First-principles data

3R-MoS2 in R3m, Ba on Mo's site, in the growth that favours it most, with chemical potentials relative to the elements of -4.69 eV for Ba and -2.59 eV for Mo / r²SCAN+rVV10 with HSE06 band edges (remark: not checked against measurements) / charge-state -1 formation energy (E_F at the VB maximum) 8.43 eV / charge-state -2 formation energy (E_F at the VB maximum) 9.48 eV / defect formation enthalpy with the Fermi energy at midgap 7.72 eV
N₂H₄* → NH₂NH* + H* on Ru(0001) with 1.3 1,5-cyclooctadiene molecules per nm² preadsorbed, 1.59 nm² cell, cod: 1,5-cyclooctadiene / RPBE//rev-vdW-DF2 (remark: the clean surface's cell may differ in width) / ΔE_TS relative to the clean surface (gas-phase reference for both) 0.34 eV
m-HfO₂, sulfur substitutional on oxygen complexed with a tungsten substitutional on hafnium, charge +1, spin 1/2, on the O site with 4 Hf at a mean 2.20 Å, about C1 symmetry, nucleus: W with 6 O at 1.86 to 2.37 Å and 1 S at 2.27 Å, part of the defect and with the most spin / HSE06 (remark: transition-metal guests' couplings missed their lab check; the orbital term is left out, and may be large; the isotropic part lacks core polarization; in a test radical the isotropic part was over 25% off the all-electron value) / ¹⁸³W anisotropic HFCC (A∥ − A_iso)/2 33.9 MHz
Si–C cleavage reaction Si(OH)₂F–CH₃ + OH⁻ + N(CH₃)₄⁺ in water (cluster model of low-κ OSG), 3 further explicit waters, etchant at 1 mol/L, its parts already together, associative path / r²SCAN-D4/SMD//B3LYP-D4 (remark: this method missed its lab check; the change with temperature is unreliable; B3LYP-D4 and ωB97M-V disagree, so the saddle may be misplaced) / common logarithm of the transition-state theory (TST) rate per bond per second with 1 molar pre-associated etchant at 80 °C -6.1